Simulation summary

compound & system & method & remark & energy barrier from the adsorbed reactants to the transition state [eV] & E$_{TS}$ (relative to separated reactants) [eV] & energy barrier for the reverse reaction [eV] & overall E$_{a}$ (max. rise from any state to a later state) [eV] \\
\hline
(2×1)-reconstructed Si(100) surface with each dimer atom capped by a single F & etch step (*O)2(*SiF)SiF + HF(g) → (*O)2SiF2 + *SiHF (HF breaking the Si-Si dimer bond; O inserted in two of its back bonds), 1.18 nm² cell & rev-vdW-DF2//r2SCAN+rVV10 & r2SCAN+rVV10 missed its lab check on barriers & 1.50 & 1.24 & 3.12 & 1.50 \\